Compound & Functional & Remark & Result \\
\hline
Im-3m Cr(100) on Fm-3m NaF(100) & r2SCAN+rVV10 & this method failed a lab check: work of separation & work of separation 0.364 J/m² \\
P63/mmc WSe2(0001) on Fm-3m CaO(100) & r2SCAN+rVV10 & - & work of separation 0.389 J/m²; shortest distance across 3.22 Å; interface dipole 0.258 eV \\
Ni (111)/SrSnO3 (001) stack & r2SCAN+rVV10 & this method failed a lab check: a work of adhesion's change between two substrates & work of separation 1.97 J/m²; work of adhesion (at most twice the metal's surface energy) 1.97 J/m²; contact angle 102 degrees \\
MgS (100)/Na2Te (111) & r2SCAN+rVV10 & - & work of separation 0.268 J/m²; shortest distance across 2.81 Å; interface dipole 0.692 eV \\